DFT results

HSE06+D3 run on ordered GaTe0.5Se0.5 (space group P-3m1), P-3m1 ordering, 0% unlike pairs finished: energy relative to the P63mc ordering = 0.173 meV per atom
r²SCAN+D3(BJ) run on Ga2TeS (space group P3m1), P3m1 order with 33% unlike pairs finished: energy relative to the P63mc ordering = 0.701 meV per atom
r²SCAN50 run on ordered GaSb0.25As0.75 (space group Pm) (remark: doubtful: it includes the strain energy of another functional's geometry) finished: energy relative to the P63mc ordering = 7.258 meV per atom
DFT-r2SCAN run on Al2GaSb3 (space group P3m1), P3m1 ordering, 33% unlike pairs finished: energy relative to the P63mc ordering = -0.074 meV per atom